Calculations on BMgN₂Na (I4̄m2, #119) with SevenNet-l3i5 (machine-learned potential) yield an elastic stiffness coefficient c11 of 75.13 GPa, an elastic stiffness coefficient c12 of 84.28 GPa, an elastic stiffness coefficient c13 of 55.42 GPa, an elastic stiffness coefficient c33 of 100.0 GPa and an elastic stiffness coefficient c44 of 8.36 GPa. Calculations on Cu2NiO2 (P-3m1) with DFT (PBEsol) (remark: doubtful: the cell is unstable against strain in DFT) yield an elastic stiffness coefficient c11 of 232.5 GPa, an elastic stiffness coefficient c12 of 136.3 GPa, an elastic stiffness coefficient c13 of 136.3 GPa, an elastic stiffness coefficient c33 of 254.0 GPa and an elastic stiffness coefficient c44 of -306.9 GPa. With DFT (PBEsol), we obtain for NaKH2 (R3m) (remark: doubtful: the cell is unstable against strain in DFT) an elastic stiffness coefficient c11 of 32.46 GPa, an elastic stiffness coefficient c12 of 12.61 GPa, an elastic stiffness coefficient c13 of 1.71 GPa, an elastic stiffness coefficient c33 of 61.05 GPa and an elastic stiffness coefficient c44 of -7.62 GPa. Calculations on AuPdSb (F-43m) with DFT-LDA (remark: doubtful: the cell is unstable against strain in DFT) yield an elastic stiffness coefficient c11 of 100.1 GPa, an elastic stiffness coefficient c12 of 125.1 GPa and an elastic stiffness coefficient c44 of -19.76 GPa.